DFT results

Task: estimate the a calculation of effective masses (r2SCAN on HSE06's structure, without spin-orbit coupling) result for YGeSbO6 (space group P312).
Answer: direction-averaged hole mass 4.62 mₑ, conduction-band density of states effective mass 0.43 mₑ, smallest principal value of the conduction-band effective mass tensor 0.40 mₑ, largest principal value of the conduction-band effective mass tensor 0.51 mₑ, splitting between the lowest and next conduction bands at the conduction band minimum 2.76 eV and m*_DOS,h 14.20 mₑ